Calculated properties

When the ordered Sn0.25Si0.75 (010) surface in Imm2 (19.8 Å film, hydrogen-capped) is calculated with DFT-r2SCAN, the electron affinity χ is 3.91 eV.